First-principles data

formula & space group & theory & remark & frequency of the highest polar LO mode [cm⁻¹] \\
\hline
SrAl$_2$O$_4$ & P6$_3$, no. 173 & r²SCAN & - & 935 \\
trigonal YOF & - & r²SCAN & - & 601 \\
Ag$_2$VO$_2$(PO$_4$) & C2/m, no. 12 & r²SCAN & has imaginary modes & 1080 \\
RbCu2I3 & Cmcm & r2SCAN and r2SCAN+rVV10 & - & 182 \\
KO$_3$ & I4/mcm, no. 140 & r2SCAN and HSE06 & - & 1079 \\
BaCu(SO$_4$)$_2$ & P-1, no. 2 & r2SCAN and HSE06 & - & 1233 \\
La$_6$TeO$_{12}$ & R-3, no. 148 & r²SCAN & - & 635 \\
liebenbergite (Ni$_2$SiO$_4$) & - & r2SCAN+U and HSE06 & - & 1047 \\
AgZn$_3$(CO$_3$)$_4$ & C2, no. 5 & r2SCAN and HSE06 & - & 1566 \\
BaVO$_2$(PO$_4$) & P2$_1$/c, no. 14 & r²SCAN & - & 1153 \\
gamma-Si$_3$N$_4$ & Fd-3m, no. 227 & r²SCAN & - & 1054 \\
AgAlTeS & Cc, no. 9 & r2SCAN and r2SCAN+rVV10 & - & 466 \\